Simulation summary

| formula | space group | system | theory | remark | result |
|---|---|---|---|---|---|
| NiAgPd2In2 | P3m1, trigonal | - | PBEsol | - | bulk modulus K 145 GPa |
| CuGaSnSe4 | I-4, tetragonal | - | HSE06 | - | calculated smallest valence-to-conduction band gap at the same k-point 1.583 eV |
| ordered VPdGe0.5Si0.5 | Pmc21, orthorhombic | lattice parameters set to Ta2Pd2GeSi values | HSE06 | - | net magnetic moment μ 0.78 μB per atom |
| In3Ga3Se4Te2 | Cm, monoclinic | - | rVV10 | doubtful: the gap is so narrow that the bands may be crossed or inverted | calculated VBM–CBM gap 0.05 eV |
| Nb4SnC3 | P63/mmc, hexagonal | - | PBEsol | - | average volume per atom 13.2 A^3/atom |
| TlMnBr3 | Pm-3m, cubic | lattice parameters set to TlMnCl3 values | r2SCAN | - | directionally averaged hole effective mass (harmonic mean) 0.728 m_e; largest local spin magnetic moment μ_spin 4.291 Bohr magnetons |
| Mn3B4 | Immm, orthorhombic | - | PBEsol+DMFT | - | highest long-lived on-site d-electron moment in the paramagnetic (PM) phase 1.198 Bohr magnetons; largest instantaneous d-electron local moment 2.182 Bohr magnetons; quasiparticle mass enhancement factor m*/mb 2.989 |
| InGaMgS4 | R3m, rhombohedral | - | r2SCAN | - | bulk modulus K 74 GPa |
| BaCdAsF | P4/nmm, tetragonal | +1.5% strain applied along the [001] axis | r2SCAN | - | calculated smallest valence-to-conduction band gap at the same k-point 1.383 eV |
| Ni5Ag4 | I4/mmm | - | PET-OMat-S (machine-learned potential) | without LO-TO splitting | maximum zone-center phonon frequency (no LO-TO splitting) 232 1/cm |
| FeAl5 | P-62m, hexagonal | antiferromagnetic order between adjacent (0001) planes | PBEsol | - | density of states N(E) averaged over approximately EF ± 0.4 eV 0.493 states/eV per atom; largest local spin magnetic moment μ_spin 0.000 Bohr magnetons; relative energy vs. the run started from ferromagnetic order -0.11 meV per Fe atom |
| SnC | P21/m, monoclinic | at 2.5 GPa | PBEsol | - | density of states N(E) averaged over approximately EF ± 0.2 eV 0.312 states/eV per atom |
| GdSn3 | Pm-3m | - | PBEsol+SOC | not the ground state | net magnetic moment μ 1.68 μB per atom |
| Cd2ZnSSe2 | Cmc21 | +1.2% uniaxial strain along [100] | PET-OMat-S (machine-learned potential) | - | average volume per atom 26.4 A^3/atom |
| Hf4NiSb | P4/mcc, tetragonal | - | LDA | doubtful: it includes the strain energy of another functional's geometry | formation energy from the elements -0.34 eV/atom |
| CrCu3Te4 | P-43m | - | HSE06 | - | calculated VBM–CBM gap 0.00 eV |